Calculated properties

According to RPBE on r2SCAN geometries, a struck O lattice atom in hafnium(IV) oxide (m-phase (baddeleyite), a < b < c, β = 99°, 4 hafnium neighbours, supercell of 192 atoms at 0 K, launched ~3° off one bond's line, facing away from that neighbour, 43° from pointing at a bonded neighbour, angle to c 129°, closest approach of the path line 0.9 Å to the O atom 3.7 Å ahead, single 35.7 eV recoil event) (remark: not checked against measurements) has an E_stored (relaxed defect configuration) of 5.24 eV. According to HSE06-D3(BJ)//r2SCAN+rVV10, the reaction Zr* + 4 F* + 4 HBr(g) → ZrBr4(g) + 4 HF(g) at the added Zr atom (originally bonded to 6 F) on β-ZrF₄(100) bearing one additional ZrF₄ unit (surface area of 1.54 nm² per cell) (remark: r2SCAN+rVV10 missed its lab check on which materials etch) has a ΔE_rxn per atom removed (overall reaction) of 2.04 eV. At the r2SCAN meta-GGA level, a freestanding 1.12-nm-thick (101)-oriented thin film of copper dialuminide in I4/mcm (18 atomic planes, both sides ending in Al 0.34 Å above the adjacent Cu plane as cut, ordered H overlayer adsorbed on the upper side at 4.3 atoms nm⁻², current in the [010] direction at 300 K) (remark: not checked against measurements) shows a conductance per unit width in the ballistic limit of 7.25 G₀/nm, a conductance per unit cross-section in the ballistic limit of 0.500 ×10¹⁵ S/m², a ballistic conductance per area normalized to the bulk value of 0.539 and a conductivity relative to bulk at the same constant relaxation time of 0.321. At the LAK ΔSCF on r2SCAN geometries level, an In atom (neighbours O at 2.07, 2.10, 2.12, 2.20, 2.39 and 2.44 Å; nearest metal Ga at 2.98 Å) in amorphous In-Ga oxide (In:Ga = 1:5) (defect-free, quenched sample 5) (remark: not checked against measurements; a learned potential made the glass) shows an In 3d BE shift vs. mean In BE of the defect-free film of 0.06 eV. At the r2SCAN meta-GGA level, a Zn atom (bonded to 5 O; to 4 O without the defect; 2.49 Å from the defect) at interstitial H (charge -1; as a hydroxyl; nearest metals Zn at 2.3 Å, Zn at 2.5 Å, Zn at 2.5 Å, Zn at 2.6 Å and Ga at 2.9 Å) in a-In–Ga–Zn–O with cation ratio In:Ga:Zn = 1:1:4 (remark: such values missed their lab check; a learned potential made the glass; it may ionize in a larger cell; metals trap two of the electrons, and in HSE06 such forms are almost never as stable as charge +1; includes a lasting rearrangement of the glass) shows an electric quadrupole interaction constant C_Q(⁶⁷Zn) of 17.7 MHz and an asymmetry parameter η of the electric field gradient tensor of 0.86. According to rev-vdW-DF2, gaseous Y(C15H26NSi)(C4H14NSi2)2 (C15H26NSi has SMILES Cc1c(C)c(C)[c-]([Si](C)(C)N2CCCC2)c1C, C4H14NSi2 has SMILES C[SiH](C)[N-][SiH](C)C) (from the P21/c polymorph, 4 formula units per primitive cell) has a dipole moment μ of 4.86 D, a mean Y–N bond distance of 2.387 Å and a mean Y–C bond distance of 2.685 Å. At the optB88-vdW//rev-vdW-DF2 level, the reaction iPr-dad* → 2 CH3CH(CH3)NCH* on Al-terminated NiAl(100) (iPr-dad: 1,4-diisopropyl-1,4-diazabutadiene) (remark: the same calculation in rev-vdW-DF2 missed its lab check) shows an activation energy from the adsorbed reactant of 0.78 eV and a TS energy vs. gas-phase reactant of -3.55 eV. At the ωB97M-V/SMD//B3LYP-D4 level, the second reaction intermediate (IM2) in the aqueous-phase Si–O scission of the SiO₂ model cluster Si(OSiH₃)F₂-OSiH₃ by H₃PO₄ (2 further explicit waters, etchant at 1 mol/L, associative path; at this point: adduct) shows a Wiberg bond index (WBI) for the Si-O bond to the departing group of 0.42, an IAO-derived charge of the silicon center of 1.99 e and a partial charge on the leaving oxygen from intrinsic atomic orbital analysis of -0.85 e. According to HSE06 hybrid DFT, an O vacancy with added H and F near the interface of amorphous SiO2 on amorphous InGaZnO4 (6.4 Å into the amorphous InGaZnO4 from interface 1) (remark: one site in one model; shallow levels aren't counted) has a stable charge q between the valence and conduction band edges of a-InGaZnO₄ of 2 e. According to PBEsol on rescaled r2SCAN geometries, an extra O atom in amorphous TaB2 (in one cell, at the most stable site, with nearby atoms B 1.48, Ta 2.08, Ta 2.14, Ta 2.19 Å away, without zero-point energy) (remark: not checked against measurements; a learned potential made the glass) has an E_sol (most stable site, per atom, vs. triplet O₂ gas) of -2.66 eV. At the r2SCAN meta-GGA level, argon interstitial at the 90° Shockley partial in elemental silicon in Fd3̄m (Burgers vector 1/6⟨112⟩, line along ⟨110⟩, glide plane (111), core structure: glide set, with the single-period reconstruction, one defect per 15.4 Å of line) shows a d_min(Ar–X) in bulk, X = any neighboring atom, charge state 0 of 2.55 Å, a Löwdin charge of Ar in the bulk, charge state 0 of 0.30 e and a relaxation volume in the bulk, charge state 0 of 25.0 Å3. At the B3LYP-D4/C-PCM level, the first transition state in the aqueous cleavage of the Si-H bond of Si(SiH3)3-H (a cluster model of silicon) by water (4 further explicit waters, in pure water, associative path; at this point: Si-O forms and 2 H transfers) shows a Si–H(leaving group) distance of 1.496 Å, an abs(ν_imag) of 365 cm^-1, a bond-forming Si–O distance of 1.923 Å and an angle between the forming bond and the leaving-group bond of 89 °. According to HSE06 hybrid DFT, Ga on Si's site next to P on Si's site in α-quartz SiO2 in P3221 (charge +1, spin 1/2, about C1 symmetry, nucleus: Si with 4 O at 1.59 to 1.69 Å, 1.69 Å from the atom with the most spin) (remark: HSE06, which gave the structure, may spread the hole too far; the isotropic part lacks core polarization) has a ²⁹Si principal hyperfine coupling constant (smallest in magnitude) of 27.9 MHz, a median-magnitude eigenvalue of A(²⁹Si) of 29.3 MHz and a silicon-29 hyperfine interaction along the principal axis of strongest coupling of 30.4 MHz. At the LAK on r2SCAN geometries level, ZnO (P63mc) at a doping level of 1.2×10²¹ cm⁻³ (2.78% substitution of Zn by Re) (dopants neutral and periodically arranged, cell fixed at undoped r2SCAN, Wyckoff site symmetry 1, no SOC) (remark: not checked against measurements; another form is close in energy, and other methods may prefer it; one dopant per cell can't show mixed charge states) shows a host-band free-carrier count per dopant of 0.00. According to r2SCAN+rVV10, the reaction N-Ta(NtBu)(NEt2)2* + NH2 → N-Ta(NtBu)(NEt2)(NEtCHMe)* + NH3 (hydrogen abstraction by a radical; following N-H* + Ta(NtBu)(NEt2)3 → N-Ta(NtBu)(NEt2)2* + HNEt2; the grafted Ta is bonded to one N of the surface) on θ-TaN(0001), with a full layer of NH in the places of the next N (A = 0.89 nm² per surface cell) (remark: a structure isn't fully relaxed; its electronic state is in doubt) has a ZPE correction to the transition state energy, referenced to the separated reactants of 0.00 eV, a zero-point energy correction to the adsorption energy before reaction of 0.04 eV and a change in the reaction energy on including ZPE, for separated reactants going to separated products of 0.04 eV. According to r2SCAN+rVV10, a gain peak (mostly the rock of CH3 bonded to N; the lower in wavenumber of 2 such) in the infrared difference spectrum (after less before, reacting groups only, field normal to the surface, 20 cm-1 line width) of the step SiMe3(NMe2) → SiMe3* + NMe2* on bare MgO(100) surface (in-plane cell area of 1.4 nm²) (remark: such values missed their lab check in r2SCAN+rVV10; the product may have lower forms) has a harmonic vibrational frequency of 1134 cm^-1. At the r2SCAN+rVV10 level, Pca2₁ ZrO₂ with 12.5% Ga on cation sites, compensated by vacancies on 3.12% of O sites ((111) film, +2% biaxial strain, Zr₂₈Ga₄O₆₂ SQS cell, homogeneous polarization switching via Pbcm with O crossing the cation planes) (remark: the polar phase is strongly distorted; includes an atom's hop to another site) shows an average volume per cation in the transition-state structure of 33.74 Å3 and a calculated electronic band gap (at the transition state) of 4.1 eV. At the PBEsol on rescaled r2SCAN geometries level, fluorine in an interstitial position in RuTi in Pm3̄m (p(F₂) = 1 bar, compound formation neglected) (remark: not checked against measurements) shows a common logarithm of the equilibrium F-to-host atom ratio in solid solution at 100 °C of -16.9, a common logarithm of the equilibrium F-to-host atom ratio in solid solution at 400 °C of -10.9 and a common logarithm of the equilibrium F-to-host atom ratio in solid solution at 800 °C of -8.1. At the binary-encounter-Bethe (BEB) theory on G0W0 levels//ωB97X-D3(BJ) level, gaseous Ga(SH) (name: (sulfanyl)gallium) (remark: not checked against measurements) shows an electron energy at which the ionization cross section peaks of 60 eV. According to HSE06 hybrid DFT, Cl on C's site next to Mg on Si's site in 4H-SiC in P63mc (4H polytype, charge 0, spin 1/2, on the hexagonal site of C and the quasi-cubic site of Si, about C1 symmetry, nucleus: C with 4 Si at 1.83 to 1.90 Å, 1.83 Å from the atom with the most spin, the lower in isotropic coupling's size of 2 such) has a smallest-magnitude principal value of the ¹³C hyperfine tensor of 22.3 MHz, a middle principal component of the carbon-13 HFC tensor (ordered by magnitude) of 22.6 MHz, a largest-magnitude principal component of the carbon-13 HFC tensor of 29.0 MHz and a part of the ¹³C hyperfine constant a_iso due to core-electron spin polarization of -0.57 MHz. At the TASK on r2SCAN geometries level, 3C-SiC (F-43m) with Pb on 6.25% of the Si sites (3.0×10²¹ cm⁻³) (periodic array of neutral dopants, at the undoped r2SCAN lattice, no spin-orbit coupling) (remark: the same calculation in HSE06 missed its lab check) shows a calculated doping-induced band gap change between the host-like band edges of 0.083 eV. According to DFT (PBEsol), a single Mo adatom at an A step (with a square microfacet) of Os(0001) (remark: the same calculation in r2SCAN+rVV10 missed its lab check on metal adatoms) has an E_ads(step foot) relative to the gas-phase atom (negative = exothermic) of -7.548 eV. According to r2SCAN meta-GGA, In at the Σ11 (332)[1-10] symmetric tilt grain boundary in fcc Cu (substituting for Cu 3.3 Å from the boundary plane, one solute atom per 1.20 nm²) (remark: this method missed its lab check) has a solute binding energy relative to a substitutional site in bulk Cu, negative if bound of -0.12 eV. According to optB88-vdW//rev-vdW-DF2, the reaction 5 Ti(N(CH3)2)4(g) + 3 Si2H6(g) → Ti5Si3(s) + 20 CH3NCH2(g) + 13 H2(g) + 3 SiH4(g) (remark: this method missed its lab check, putting depositions too far uphill) has an electronic reaction energy ΔE_r of 27.00 eV, a thermodynamic driving force as ΔG of reaction at 200 °C, each gas at 1 bar of 5.29 eV, a thermodynamic driving force as ΔG of reaction at 300 °C, each gas at 1 bar of 1.51 eV and a thermodynamic driving force as ΔG of reaction at 400 °C, each gas at 1 bar of -2.30 eV. At the ωB97X-D3(BJ) level, gaseous RhCp(vtms)(CO)⁻ (doublet, anion of: carbonyl(cyclopentadienyl)(vinyltrimethylsilane)rhodium) shows a Rh Hirshfeld charge of 0.28 e, a Hirshfeld partial charge on the cyclopentadienyl (Cp) ligand of -0.52 e, a Hirshfeld charge on the vinyltrimethylsilane ligand of -0.43 e, a Hirshfeld charge on the CO ligand of -0.33 e, a Hirshfeld atomic spin population of rhodium of 0.50 and a Cp spin population (Hirshfeld) of 0.15. According to r2SCAN+rVV10, one H2O molecule in Na₂Si₂O₅ (amorphous) (static geometry at the minimum-energy site of one simulation cell, centre 2.28 Å from the closest atom of the guest-free glass, closest contact H···O = 1.58 Å) (remark: a learned potential made the glass; bonds of the glass change; for the intact gas, which may also react with the glass) has a harmonic wavenumber ν̃ of the 7th highest guest mode in a rigid glass matrix of 360 cm^-1, a harmonic wavenumber ν̃ of the 8th highest guest mode in a rigid glass matrix of 200 cm^-1 and a harmonic wavenumber ν̃ of the 9th highest guest mode in a rigid glass matrix of 180 cm^-1. According to r2SCAN+rVV10, a complex of one sulfur vacancy and 2 hydrogen atoms near the interface of amorphous HfO₂ on single-layer WS₂ (1.5 Å from interface 1 in monolayer WS₂) (remark: one site in one model; the passivant doesn't stay bonded at the defect; its depth differs with its charge; the same calculation in HSE06 missed its lab check) has an E_t − E_V (+2/+1, ML WS₂) of 1.13 eV and an E_t − E_V (+1/0, ML WS₂) of 1.29 eV. According to HSE06 hybrid DFT, Y on Ge's site in rutile GeO2 in P42/mnm (charge +1, spin 1, about C2v symmetry) has a net spin magnetization summed over all Ge sites of -0.04 electrons, a net spin magnetization summed over all O sites of 2.05 electrons and a net spin magnetization summed over all Y sites of -0.01 electrons. According to ωB97M-V/C-PCM//B3LYP-D4, the splitting of the germanium–oxygen bond of Ge(OH)₃-OSiH₃, a cluster mimicking the oxide formed from SiGe, by a water molecule in aqueous solution (in neat water with 6 additional explicit waters, associative route) (remark: this method missed its lab check) has a complexation free energy at 25 °C (reactant complex minus separated reactants) of 14.5 kJ/mol, a free-energy difference at 25 °C (first intermediate, an adduct, minus separated reactants) of 29.5 kJ/mol, a Gibbs free energy of the second intermediate (adduct) relative to the separated reactants at 25 °C of 39.8 kJ/mol, a G_rel of the 3rd TS (H transfer, T = 25 °C, zero at separated reactants) of 43.4 kJ/mol, a Gibbs free energy of the third intermediate (adduct) relative to the separated reactants at 25 °C of 37.7 kJ/mol and a free energy of the Ge–O bond-breaking transition state TS4 relative to the isolated reactants at 25 °C of 37.2 kJ/mol. At the HSE06 on r2SCAN geometries level, a Zn atom (bonded to 4 O and 1 H; to 4 O without the defect; 1.74 Å from the defect) at an O vacancy with one H 2.2 Å away (charge -1; as H on metal; the missing O was bonded to 1 In and 3 Zn; the metals nearest to the vacant site are Zn at 1.6 Å, In at 1.9 Å, Zn at 2.1 Å, Zn at 2.2 Å and Zn at 3.2 Å) in amorphous In-Zn oxide (In:Zn = 1:3) (remark: such values missed their lab check; a learned potential made the glass; the structure isn't a minimum in HSE06; it may ionize in a larger cell; metals trap two of the electrons, and in HSE06 such forms are almost never as stable as charge +1) shows an electric quadrupole interaction constant C_Q(⁶⁷Zn) of 16.4 MHz. According to DD-PBE0 on HSE06 geometries, S on As's site next to a vacancy of Ga in zinc-blende GaAs in F-43m (charge -1, spin 1/2, about Cs symmetry, nucleus: Ga with 4 As at 2.43 to 2.48 Å, 2.43 Å from the atom with the most spin, mean of 2 alike) has an integrated spin magnetization in the atom's Voronoi volume of 0.009 electrons. At the DD-PBE0 on HSE06 geometries level, an aluminum monovacancy complexed with yttrium incorporated on the aluminum sublattice in wurtzite aluminium nitride in P6₃mc (charge 0, spin 3/2, about Cs symmetry, nucleus: Al with 4 N at 1.82 to 1.89 Å, 3.19 Å from the atom with the most spin, mean of 2 alike) (remark: the isotropic part lacks core polarization) shows a ²⁷Al Fermi contact coupling A_iso of -8.88 MHz and a b(²⁷Al) = (A_∥ − A_iso)/2 of 0.38 MHz.